Calculated properties

Formula	Symmetry	System	measured	Theory	Remark	Result
Al2GdZn2	I4/mmm	-	-	r2SCAN meta-GGA	-	isotropic aggregate V_S 2.998 km s⁻¹; Debye characteristic temperature from elastic data 375.1 K
Co5NiTi	P4/mmm	-	-	AM05	doubtful: it includes the strain energy of another functional's geometry	E_form 0.2 eV/atom
In4O8Sn	C2/m	-	-	DFT-LDA	doubtful: it includes the strain energy of another functional's geometry	E_form -1.7 eV/atom
Bi2Se2Te	Immm	-	Bi2Se2Te (R-3m): formation enthalpy -128 kJ/mol	vdW-DF-C09	doubtful: it relaxed to a cell whose proportions differ from the given one's by over 8%	E_form -0.2 eV/atom
CaHf2O6Pb	Imm2	+3% biaxial strain in the (100) plane	-	B1WC	-	calculated minimum direct band gap 4.427 eV
Ag5In	R32	-	-	r2SCAN meta-GGA	-	c-axis resistivity scaling figure of merit (ρ_0λ) 11.46 10⁻¹⁶ Ω m²
Co5Ta	Cmmm	-	-	SCAN+rVV10	-	total magnetic moment per atom 1.1 Bohr magnetons per atom
Ir4Sb4TeSe3	R3	-	-	PET-OMAD-S (machine-learned potential)	-	volume 20 Å3/atom